rVV10 gives a neutral Ni vacancy defect (site 4 of 4) in orthorhombic RhNi4CuAl6 intermetallic (Amm2) (24-atom cell) a N(E) within ~0.4 eV of EF of 0.382 states/eV per atom.

HSEsol predicts that a (010) slab of orthorhombic TiSn2 intermetallic (Fddd) (9.7 Å film) (remark: doubtful: it includes the strain energy of another functional's geometry) has a surface energy σ of 1.1 J/m².